Computed values

- tungsten (W) (space group No. 223), (110) slab, 15.1 Å thick layer: r2SCAN meta-GGA work function 4.69 eV; vs expt.: W (Im-3m): work function 5.24 eV (single crystal, (110) face, 300 K, photoemission)
- Sn2Te5 (space group No. 12): HISS mean electron effective mass 0.21 m_e
- cobalt phosphoselenide (CoPSe) (space group No. 61): SevenNet-0 (machine-learned potential) formation energy -0.48 eV/atom
- Y6GeP2Se3 (space group No. 2), neutral Se vacancy (site 2 of 2), 36-atom simulation cell: DFT (PBEsol) (remark: doubtful: it relaxed to a cell whose proportions differ from the given one's by over 8%) density of states within about 0.4 eV of the Fermi level 0.314 states/eV per atom
- tetragonal strontium molybdate, Sr-site Sc, 1/4 substitution: r2SCAN meta-GGA substitution energy 1.40 eV
- WRu2Zn (space group No. 225), neutral W vacancy, 32-atom cell, μ_i = μ_i(pure element): vdW-DF3-opt1 (remark: doubtful: it includes the strain energy of another functional's geometry) formation energy 3.67 eV
- RbK3Cu2As2 (space group Pm), Ag substituting for Cu, 1 in 8: DD-r2SCANH calculated widest gap near the Fermi level 2.259 eV, calculated gap between filled and empty levels 2.259 eV
- Mo3WRu10Cu2 (space group Imm2): HSE06 hybrid DFT calculated band gap 0.00 eV
- Zr2PtS6 (space group No. 164), Pt-site Bi, 1/4 substitution: DFT-LDA (remark: doubtful: it includes the strain energy of another functional's geometry) substitution energy 1.28 eV
- MnFeAl2 (space group No. 119): DFT (PBEsol) density of states within about 0.2 eV of the Fermi level 0.736 states/eV per atom, mean Fermi velocity 3.077 10⁵ m/s, spin polarisation near the Fermi level -40.53 %, largest spin moment on one atom 2.497 μB
- HfNiSi (space group No. 166), neutral Hf on the Ni site (7-fold site), 36-atom cell, μ_i = μ_i(pure element): PET-OMat-S (machine-learned potential) formation energy 5.65 eV
- ZrNbZn6 (space group P4/mmm), Mg substituting for Zn (next to 4 Nb and 8 Zn), 1 in 24: BEEF-vdW density of states within about 0.4 eV of the Fermi level 0.566 states/eV per atom
- YPd3Al2 (space group P63/mmc), neutral Al vacancy, 36-atom cell, from the pure elements: DFT (PBEsol) (remark: doubtful) formation energy 2.50 eV
- Hf3TiS2Se6 (space group No. 156), Se-site Sb (site 4 of 6), 1/18 substitution: HSE06+D3(BJ) calculated gap between filled and empty levels 0.000 eV
- Ti8Al(001) slab (space group No. 139), 3.9 Å thick layer: r2SCAN meta-GGA work function 3.70 eV
- Pt5Ag6 (space group Cm), Au substituting for Pt (next to 8 Ag and 4 Pt), 1 in 15: HSE06 hybrid DFT density of states within about 0.4 eV of the Fermi level 0.345 states/eV per atom
- CdInAsS (space group No. 160): HISS calculated band gap 1.20 eV
- SiGeO4 (space group Cmmm), (010) surface, 12.3 Å film: DFT (PBEsol) ionization energy 7.82 eV
- tetragonal scheelite BVO, vanadium-site Ru, 1/4 substitution: r2SCAN meta-GGA lattice constant c 11.45 Å, mean distance from the doped site to its 4 nearest neighbours 1.881 Å, change in volume per atom 0.464 %
- NbMoSe2Te2 (space group No. 187), neutral Nb vacancy, 24-atom cell, μ_i = μ_i(pure element): rev-vdW-DF2 formation energy 4.32 eV
- Mg5Au3 (space group I4/mcm), (101) surface, 11.9 Å film: HSE06 hybrid DFT work function 3.83 eV
- YPd2Si(10-10) slab (space group No. 194), 11.0 Å thick layer: HISS calculated band gap 0.00 eV
- Hf3PTe3(010) slab (space group No. 11), 3.8 Å thick layer: r2SCAN+SOC (remark: doubtful: it includes the strain energy of another functional's geometry) surface energy 0.83 J/m2
- MgNbPd6 (space group No. 123), neutral Mg vacancy, 32-atom cell, μ_i = μ_i(pure element): r2SCAN meta-GGA formation energy 3.34 eV
- BaAgSn(100) slab (space group No. 129), 9.7 Å thick layer: DFT (PBEsol) work function 3.03 eV
- K6MnTe4 (space group No. 186): DFT (PBEsol) largest spin moment on one atom 4.272 μB
- Nb4Ru5Ir(100) slab (space group No. 2), 8.9 Å thick layer: r2SCAN+SOC density of states within about 0.2 eV of the Fermi level 0.671 states/eV per atom
- Au3Zn13 (space group No. 38), neutral interstitial N atom, 32-atom simulation cell: r2SCAN meta-GGA density of states within about 0.4 eV of the Fermi level 0.249 states/eV per atom
- UPd2Si2 (space group No. 69), Pd-site In, 1/12 substitution: DFT (PBEsol) lattice constant a 5.688 Å, lattice constant b 5.681 Å, lattice constant c 10.32 Å, mean distance from the doped site to its 4 nearest neighbours 2.615 Å, change in volume per atom 1.723 %
- W2Mo3S9Se, 2D form: optB86b-vdW (remark: doubtful) electron affinity 4.11 eV
- Cd5S2Se3(11-20) slab (space group No. 160), 8.5 Å thick layer: DFT (PBEsol) ionization energy 5.81 eV
- CaPdO3 (space group Cmcm), neutral O vacancy (4-fold site), 30-atom cell: DD-r2SCANH calculated widest gap near the Fermi level 0.879 eV, calculated gap between filled and empty levels 0.879 eV